Simulation summary

formula	system	method	remark	mean cation Bader charge in cation plane 13 [e]	mean cation Bader charge in cation plane 14 [e]	mean cation Bader charge in cation plane 15 [e]	mean cation Bader charge in cation plane 16 [e]	mean cation Bader charge in cation plane 17 [e]
shorted capacitor of tetragonal (P4mm) PbTiO$_3$ (001) on SrO-ended SrRuO$_3$(001) and under Ir(001)	17 cation planes thick, ending in TiO2, cubic perovskite SrRuO3 and fcc Ir strained to fit the film, abrupt single-domain model, polarized away from the top interface, reached by spontaneous reversal from the opposite polarity, planes counted from the interface that the polarization points away from	r²SCAN+rVV10	not checked against measurements	2.30	1.43	2.29	1.42	2.26